DFT results

Formula & Case & Theory & Remark & Reaction energy including product desorption, relative to the separated reactants [eV] \\
\hline
bare Cu(111) & reaction [C4H9S]* + AlMe3 → Me* + [C4H9S]AlMe2 (AlMe3 = trimethylaluminium) at a full inhibitor layer of butanethiol (bound by BuSH → C4H9S* + ½ H2; 6.1 per nm²), 1.48 nm² cell & optB88-vdW//r2SCAN+rVV10 & not checked against measurements & 1.45 \\